Computed values

Crystal & Symmetry & Case & Method & Remark & Result \\
\hline
Ba2Zn2B6O13 & P-1 & neutral Ba vacancy, site 2i at 0.08 0.45 0.34, Ba-rich & r²SCAN & - & formation energy 10.21 eV \\
4H-silicon carbide & - & vacancy-assisted diffusion of substitutional aluminum on silicon sites, -1 charge state, unpaired electrons: 2 & RPA+ on HSE06's orbitals & The program warned of gap_may_close and lost_moment; this method missed its lab check & migration barrier (within the (0 0 1) plane) 5.42 eV \\
Na2Li(NH2)3 & P42/m & V on Li's site & r2SCAN with HSE06 band edges & further charges may be stable & unpaired electrons (charge +3) 1; unpaired electrons (charge +2) 2; unpaired electrons (charge +1) 3; unpaired electrons (charge 0) 4 \\
disilicon dinitride oxide & Cmc2$_1$, no. 36 & complex of aluminum incorporated on the silicon sublattice and an oxygen-on-nitrogen antisite (AlSi–ON) & HSE06 & - & transition level above valence band (+1/0) 0.05 eV; transition level below conduction band (+1/0) 6.55 eV \\
stannite copper cadmium germanium selenide & - & vacancy on the copper sublattice (VCu), in the growth limit that most favours this defect & r2SCAN with HSE06 band edges & - & formation energy with Fermi level at valence band top (charge 0) 0.64 eV; formation energy with Fermi level at valence band top (charge -1) 0.69 eV \\
CaTe3O8 & C2/c & neutral O vacancy, site 8f at 0.1 0.24 0.12, O-rich & r²SCAN & - & unrelaxed formation energy 2.95 eV; change of net moment 0.0 μB \\
Rh$_2$NiSe$_4$(100) & C2/m, no. 12 & terminated by half a plane of Ni over 2 Se & r²SCAN & - & surface energy 0.52 J/m² \\
Ba$_{0.3}$Sr$_{2.7}$V$_2$O$_8$ & R$\bar{3}$m, no. 166 & substitutionally disordered alloy & r²SCAN & The cell didn't keep the structure that is given, since the atoms of one kind of site moved 0.20 Å together, so its values are those of a distorted form & volume 14.3 Å³ per atom \\